Calculated properties

HSE run on an As dangling bond (backed by one As, one Ga and one In) with Se in place of the As near the interface of Al2O3 on As-terminated In0.5Ga0.5As(001), 0.9 Å into the In0.5Ga0.5As from interface 1, the upper As-terminated (001) face of In0.5Ga0.5As against Al2O3 (remark: one site in one model) finished: M_tot (spin) for charge state 0 = 0.00 μ_B, minimum bond length at the Se atom (Se–As bond), charge state 0 = 2.518 Å, net atomic charge on the Se atom from IAO population analysis, charge state 0 = -0.15 e
HSE06 (partly with r2SCAN force constants) + T-matrix and Boltzmann transport run on indium gallium zinc oxide in No. 160, Ir incorporated on the Zn sublattice, orientationally averaged, ordered configuration, 1×10²⁰ cm⁻³ defects in the +3 charge state, without scattering by free carriers (remark: the same calculation in r2SCAN missed its lab check on dopants that give free carriers; the defect's scattering is probably a little low; the real, disordered material conducts heat much less well) finished: κL (300 K, defect IFC perturbation only) = 17.9 W/m·K
r2SCAN-D4//ωB97X-D3(BJ) run on HfCl4 + Si2Cl6 → Hf(SiCl3)Cl3 + SiCl4 (silylation, gas phase) (remark: not checked against measurements; an atom bridges the metal and another atom in the product) finished: reaction enthalpy ΔHr (298 K) = 107.5 kJ/mol
RPBE//r2SCAN+rVV10 run on Si(100)-(2×1), with one Cl on each dimer atom, etch step (*Si)2(*SiCl)CCl + Cl(g) → (*Si)(*SiCl)CCl2 + *Si• (Cl• breaking the C-Si back bond, from the C side; C in place of the reacting Si atom), 1.18 nm² cell (remark: not checked against measurements; without the halogen atom's spin-orbit coupling) finished: initial-state adsorption energy E_ads (negative values indicate binding) = -0.18 eV
HSE06 on r2SCAN geometries run on Ga-Zn-O in the amorphous phase (Ga:Zn at. ratio 1:5), Zn atom (bonded to 5 O; 3.38 Å from the defect) at an O vacancy with one H 2.3 Å away (charge -1; as H on metal; the missing O was bonded to 1 Ga and 3 Zn; the metals nearest to the vacant site are Zn at 1.3 Å, Ga at 1.5 Å, Zn at 2.0 Å, Zn at 2.4 Å and Zn at 3.5 Å) (remark: such values missed their lab check; a learned potential made the glass; metals trap two of the electrons, and in HSE06 such forms are almost never as stable as charge +1) finished: QCC C_Q for Zn-67 = -15.4 MHz
r²SCAN run on bixbyite In2O3 in Ia-3, Pd on In's site, on the In site with 6 O neighbours at a mean 2.18 Å, net spin 0 μB at charge +1 and 1 μB at charge 0 (remark: one charge would lose its carrier to a band; the host also self-traps holes; such energies were too low in their lab check) finished: vertical optical emission energy, defect to valence band, charge 0 before capture = 0.73 eV
LDA run on 2D α-In2Se3-like AlInS2Se with the bottom-to-top atomic sequence S-Al-Se-In-S, fixed-lattice homogeneous switching, polar form whose fourfold metal lies below (remark: not checked against measurements) finished: forward switching barrier from the polar form = 20.99 meV per 5-atom cell, back-switching barrier from the reversed form = 46.47 meV per 5-atom cell
r2SCAN+rVV10 run on α-cristobalite SiO2(101) at a hydroxyl coverage of 4.9 nm⁻² (one OH per silanol Si), reaction O-Zr(NEtMe)3* + H2 → O-ZrH(NEtMe)2* + HNEtMe (co-reactant's ligand exchange; following O-H* + Zr(NEtMe)4 → O-Zr(NEtMe)3* + HNEtMe; the grafted Zr is bonded to one O and one OH of the surface), A_cell = 1.63 nm² finished: TS bond length of the new H-N bond = 1.23 Å, TS bond length of the new Zr-H bond = 2.05 Å, H-H distance at the transition state (a bond that the reaction breaks) = 1.12 Å, TS bond length of the scissile Zr-N bond = 2.45 Å, TS imaginary frequency (lower bound) = 564 cm⁻¹
PBEsol (partly with r2SCAN force constants) + T-matrix run on α-aluminum oxide in No. 167, C incorporated on the O sublattice, -1 charge state with 1 unpaired e⁻ (remark: not checked against measurements; the defect's scattering is probably a little low; a charged defect's resonance can depend on the cell's size; leaves out scattering by the defect's spin or reorientation) finished: lowest frequency of resonant phonon scattering, identified from phase shifts, sharp or broad = 10 THz
r2SCAN+rVV10 run on isolated slab with 8 metal-atom layers built from bulk P21/c Hf0.5Zr0.5O2 in the (011) orientation, alternating Hf and Zr planes, 1 NH3 adsorbed per 38 Å² cell on each surface (remark: not checked against measurements; sensitive to the arrangement of H) finished: mean metal–ligand bond distance ⟨d⟩ in metal layer 7 numbered from the termination with the higher vacuum level = 2.133 Å, mean metal–ligand bond distance ⟨d⟩ in metal layer 8 numbered from the termination with the higher vacuum level = 2.095 Å
DD-r2SCAN run on rutile SnO2 in P42/mnm, Ca on Sn's site, in its lowest form at each charge (remark: not checked against measurements) finished: E(2-/-) - E_VBM = 1.81 eV, d(ET − EV)/dp, -1/-2 level = -1 meV/GPa, pressure coefficient of the (-1/-2) transition level relative to the conduction band, as depth below the CBM = 55 meV/GPa
TASK run on an Al vacancy near the interface of Al2O3 on Al0.25Ga0.75N(0001), 6.0 Å into the Al0.25Ga0.75N from interface 1, the Ga face, (0001), of Al0.25Ga0.75N against Al2O3, at a site bonded to 4 N (remark: one site in one model; a metastable level in HSE06; the defect moves or rebonds away from this site; a broken-symmetry spin state; the same calculation in HSE06 missed its lab check) finished: thermodynamic charge-state transition energy (+2/+1) from the valence band top of Al0.25Ga0.75N = 0.33 eV
r2SCAN with semicore states run on amorphous In-Zn oxide (In:Zn = 1:5), O atom (bonded to 4 Zn at 1.97 to 2.00 Å), defect-free, quenched sample 5 (remark: such values missed their lab check; a learned potential made the glass; the sign means little, as η is near 1) finished: electric quadrupole coupling constant C_Q of the O-17 nucleus = 2.13 MHz
r2SCAN+rVV10 run on pristine tungsten (110) substrate, N atom (bonded to 3 C, and to W of the surface) of intact adsorbed NEt3, θ = 0.88 nm⁻² finished: d_N-C = 1.50 Å, adsorbate–surface N–W bond length = 2.49 Å, z coordinate relative to the highest non-hydrogen atom of the slab without adsorbate = 2.6 Å
r²SCAN run on amorphous In-Ga-Zn oxide (In:Ga:Zn = 4:2:3), O atom (bonded to 2 In and 1 Zn; 2.65 Å from the defect) at an O vacancy with one H 2.2 Å away (charge -1; as H on metal; the missing O was bonded to 1 In, 1 Ga and 2 Zn; the metals nearest to the vacant site are Zn at 1.4 Å, Ga at 1.5 Å, Zn at 2.0 Å, In at 2.4 Å and Zn at 3.4 Å) (remark: such values missed their lab check; a learned potential made the glass; it may ionize in a larger cell; metals trap two of the electrons, and in HSE06 such forms are almost never as stable as charge +1) finished: electric quadrupole coupling constant C_Q of the O-17 nucleus = 5.98 MHz, electric-field-gradient (EFG) asymmetry η = 0.70
HSE run on wurtzite aluminum nitride in No. 186, Si incorporated on the Al sublattice complexed with O incorporated on the N sublattice, charge +1, spin 1/2, about Cs symmetry, nucleus: Al with 4 N at 1.88 to 1.91 Å, 2.99 Å from the atom with the most spin, mean of 2 alike (remark: this charge is never the stable one) finished: ²⁷Al quadrupolar coupling constant = 3.75 MHz, EFG asymmetry (Vxx − Vyy)/Vzz = 0.35, net unpaired spin inside the atomic Voronoi polyhedron = 0.008 electrons, l = 0 projected spin population in the atom's PAW sphere = 0.001 electrons, PAW-sphere p spin population of the atom = 0.002 electrons, d-orbital spin population in the atom's PAW sphere = 0.001 electrons
r²SCAN run on VSi2 in P6222, C40 structure, in shear on (0001) along [01-10], other stresses relaxed finished: shear modulus G at small strain = 146 GPa
DD-PBE0 on HSE06 geometries run on carbon in No. 227, substitutional O impurity complexed with a substitutional Be impurity, charge -1, spin 1/2, about Cs symmetry, nucleus: C with 4 C at 1.54 to 1.55 Å, 2.52 Å from the atom with the most spin, mean of 2 alike finished: A_iso(¹³C) = 11.6 MHz, ¹³C anisotropic hyperfine parameter b (A∥ = a + 2b) = 1.38 MHz, net unpaired spin inside the atomic Voronoi polyhedron = 0.010 electrons
HSE06 on r2SCAN geometries run on amorphous InGaZnO_x (In/Ga/Zn molar ratio 3/2/1), O atom (bonded to 2 In and 1 Ga; 3.00 Å from the defect) at an O vacancy holding one H (charge +1; as H on metal; the missing O was bonded to 3 In and 1 Ga; nearest metals In at 2.1 Å, In at 2.3 Å, In at 2.3 Å, Ga at 2.4 Å and Ga at 3.7 Å) (remark: such values missed their lab check; a learned potential made the glass) finished: electric quadrupole coupling constant C_Q of the O-17 nucleus = 5.42 MHz
PBEsol ΔSCF on r2SCAN+rVV10 geometries run on hydroxylated β-Ga2O3(010) (5.8 terminal OH/nm², 5.8 bridging OH/nm²), N atom (in C6H18N3Zr; bonded to 2 C and Zr, and to Ga of the surface) of the adsorbed product of the step O-H* + Zr(NMe2)4 → O-Zr(NMe2)3* + HNMe2, θ = 0.73 nm⁻² (remark: its lab check passed, but had no case like this; the product may have lower forms) finished: N 1s binding energy (referenced to the vacuum level of the adsorbate-free surface, calibrated to one measured line) = 402.79 eV
PBEsol on HSE06 geometries run on baddeleyite (zirconium dioxide), Pd incorporated on the Zr sublattice, charge -3, spin 1/2, about C1 symmetry, nucleus: O with 3 Zr at 2.12 to 2.17 Å and 1 Pd at 2.26 Å, 2.26 Å from the atom with the most spin (remark: the sign means little, as η is near 1) finished: ¹⁷O NQCC = 1.41 MHz
HSE run on zincblende zinc sulphide in No. 216, Pb incorporated on the Zn sublattice, ground-state structure at each charge state q (remark: not checked against measurements) finished: relaxation volume of the defect with charge +1, electron chemical potential at the VBM = 22.1 Å^3, relaxation volume for q = +1, EF at the CBM = 32.2 Å^3, strain derivative of the defect formation energy, dE_f/dε, for biaxial tension in the (001) plane, q = +1, EF at the VBM = -85 meV/%, slope of defect formation energy vs. tensile strain, uniaxial stress along [110], charge +1, Fermi level at the valence band edge = -43 meV/%
rev-vdW-DF2 run on cleavage of CF2C(O)CHC(CF3)O* into CF2C(O)CC(CF3)O* and H* on Al/Cu-terminated η2-CuAl(001) (setting with b shortest and a longest) (remark: this method missed its lab check) finished: transition-state energy relative to the adsorbed reactant = 1.71 eV
LDA run on layered hexagonal phase of Al0.75Sc0.25N containing zinc at 4.17% and silicon at 4.17% of the cation sites, constrained to stay flat, zero stress, one Al32Sc12Si2Zn2N48 special quasirandom structure (SQS) (remark: not checked against measurements) finished: energy referenced to the wurtzite polymorph = 83.7 meV per formula unit
HSE run on O vacancy near the monoclinic-HfO2(001)/amorphous-SiO2 interface, 1.7 Å into the monoclinic HfO2 from interface 2, total charge +1, reaction: H in the O vacancy → the vacancy + H on a nearby anion (remark: one path at one site in one model; not checked against measurements) finished: forward activation energy = 2.75 eV, ETS − EFS = 0.83 eV, ΔE = E_final − E_initial = 1.91 eV
r²SCAN run on baddeleyite-type hafnia, Nb incorporated on the Hf sublattice complexed with C incorporated on the O sublattice, q = -1, 4-fold coordinated O site, host O–Hf bond lengths 2.14–2.25 Å finished: QTAIM charge of a single Hf atom 3.0 Å away from the defect centre = 2.57 e, mean Bader charge per atom for 2 O atoms lying 3.2 Å from the defect center = -1.29 e, mean Bader charge per atom for 2 O atoms lying 3.3 Å from the defect center = -1.29 e, QTAIM charge of a single O atom 3.4 Å away from the defect centre = -1.29 e, QTAIM charge of a single O atom 3.5 Å away from the defect centre = -1.35 e, QTAIM charge of a single O atom 3.7 Å away from the defect centre = -1.35 e
RPBE on r2SCAN geometries run on Al1 Sc1 in No. 221, Co incorporated on the Sc sublattice (remark: not checked against measurements; may not be converged with the cell's size) finished: solution energy of Co relative to bulk Co and bulk Sc = 0.74 eV
HSE run on 2H-molybdenum disulphide, O incorporated on the S sublattice complexed with N incorporated on the S sublattice, 2H polytype, at the measured lattice, charge -1, C3v symmetry, local vibrational mode: the 2nd highest of 3, 2-fold degenerate finished: vibrational frequency in the harmonic approximation = 552 cm⁻¹
LAK on r2SCAN geometries run on Ga-Zn-O in the amorphous phase (Ga:Zn at. ratio 5:1), O atom (bonded to 3 Ga and 1 Zn at 1.85 to 2.45 Å), defect-free quenched configuration #3 (remark: such values missed their lab check; a learned potential made the glass) finished: electric quadrupole coupling constant C_Q of the O-17 nucleus = 3.70 MHz
r2SCAN+rVV10//rev-vdW-DF2 run on SiH3CH3* → SiH2CH3* + H* on Si-terminated C54-TiSi2(111) with 8.8 Br/nm² preadsorbed, slab cell with a surface area of 1.36 nm² (remark: the same calculation in rev-vdW-DF2 missed its lab check on clean surfaces' barriers; the layer has a lower arrangement that the search missed; the surface itself rearranges; the search may have missed a lower arrangement of the layer; may include a further rebuilding of the surface; the layer is metastable; it binds differently on the clean surface; the clean surface's value is doubtful) finished: ETS(covered) − ETS(clean), both relative to the gas phase = 1.23 eV
r2SCAN+rVV10 run on pristine Mo(110) slab, band of the up-and-down vibration of H bonded to three Mo (mixed with the in-plane vibration of H bonded to three Mo; 3 modes per cell) at the reacting site after the step SiH2* → SiH* + H* (earlier: SiH4 dissociates at its bond to H, then the fragment gives H to the face), 1.1 nm² per periodic cell (remark: such values missed their lab check in r2SCAN+rVV10; the product may have lower forms) finished: intensity-weighted band center in the harmonic approximation = 1144 cm⁻¹, ω_harm (D in place of H) = 811 cm⁻¹
r2SCAN+rVV10 run on (2×2)-O_hcp/Ru(0001) at θ_O = 0.25, W atom (in Cl4W; bonded to 4 Cl, and to O and 2 Ru of the surface) of reacted WCl6 (split into Cl4W (on O and Ru) and 2 × Cl (on Ru)), θ = 0.99 nm⁻² (remark: other products may be lower) finished: minimum bond distance r_min(W–Cl) = 2.33 Å, max. W-Cl bond distance = 2.75 Å, adsorbate–surface W–O bond length = 1.75 Å, smallest r(W–Ru) to a substrate atom = 2.53 Å, longest W–Ru bond length to the surface = 2.84 Å, z coordinate relative to the highest non-hydrogen atom of the slab without adsorbate = 1.0 Å